Simulation summary

compound & symmetry & functional & result \\
\hline
Zr2CoAs & P21/m & r2SCAN & V_zz(Co) 2.64 ×10²¹ V/m²; η of the EFG at Co 0.73; Co NQCC (absolute value) 26.8 MHz; frequency of the uppermost Co NQR line 5.43 MHz; V_zz(As) 0.95 ×10²¹ V/m²; η of the EFG at As 0.50 \\
Hf₃SnN₂ & P6₃/mmc & r2SCAN & V_zz(Sn) -25.4 ×10²¹ V/m²; η of the EFG at Sn 0.00; V_zz(N) -0.39 ×10²¹ V/m²; η of the EFG at N 0.00; N NQCC (absolute value) 0.191 MHz; frequency of the uppermost N NQR line 0.144 MHz \\
ordered Ba₀.₅Ca₀.₅Te & P6₃/mmc & r2SCAN+rVV10 & V_zz(Ba) -6.79 ×10²¹ V/m²; η of the EFG at Ba 0.00; Ba NQCC (absolute value) 38.7 MHz; frequency of the uppermost Ba NQR line 19.4 MHz; V_zz(Ca) 0.26 ×10²¹ V/m²; η of the EFG at Ca 0.00 \\
RbLaW₂O₈ & C2/m & r2SCAN & V_zz(Rb) -3.43 ×10²¹ V/m²; η of the EFG at Rb 0.97; Rb NQCC (absolute value) 11.1 MHz; frequency of the uppermost Rb NQR line 6.34 MHz; V_zz(La) 5.09 ×10²¹ V/m²; η of the EFG at La 0.96 \\